We ran r²SCAN+rVV10 on monoclinic ScGeBO<sub>5</sub> (C2/c, no. 15) and found that its volume is 9.0 Å³ per atom.
When trigonal calcium selenate (P3<sub>1</sub>21, no. 152) is calculated with r2SCAN meta-GGA, the net magnetic moment is 0.00 μB per atom.
We ran r2SCAN meta-GGA on rhombohedral HfMn<sub>3</sub>Rh<sub>3</sub>Pd (R-3m, no. 166) and found that its density is 10.44 g/cm³, its cohesive energy is 5.19 eV/atom and its states at Fermi level is 0.209 per eV per atom.
When hexagonal ZnAlN (P6<sub>3</sub>/mmc, no. 194) is calculated with r2SCAN meta-GGA, the volume is 12.7 Å³ per atom.
When the (20-1) facet of monoclinic tricobalt tetraselenide (C2/c, no. 15) is calculated with r2SCAN meta-GGA, the surface energy is 0.59 J/m².
When monoclinic LaCF (C2/m, no. 12) is calculated with r²SCAN+rVV10, the calculated band gap is 0.00 eV.
We ran G0W0 from r²SCAN on monoclinic potassium dimolybdate (C2/c, no. 15) (start: r²SCAN) and found that its least direct gap by G0W0 from r2SCAN is 7.23 eV and its excess of the least direct gap over the band gap by G0W0 from r2SCAN is 0.00 eV.
We ran r2SCAN meta-GGA on Ba4MgAgSi2 (I4/mcm) and found that its density is 4.80 g/cm³, its energy above competing phases is 104 meV/atom, its cohesive energy is 3.07 eV/atom and its states at Fermi level is 0.59 per eV per atom.
When cubic iron mononitride (F-43m, no. 216) is calculated with r2SCAN meta-GGA, the net magnetic moment is 0.00 μB per atom.
When CaAgSe2 (P21/c) is calculated with r2SCAN meta-GGA, the density is 5.50 g/cm³, the energy above competing phases is 106 meV/atom and the cohesive energy is 3.61 eV/atom.
We ran a study of an altermagnet's splitting in HSE06 (with r²SCAN+U's k-mesh correction) on monoclinic Mn<sub>2</sub>O(PO<sub>4</sub>) (C2/c, no. 15) (remark: from a coarse k-mesh) and found that its mean altermagnetic splitting in HSE06 is 0.068 eV.
When trigonal BaNiInO<sub>4</sub> (P31c, no. 159) is calculated with r²SCAN+U, the calculated band gap is 0.00 eV.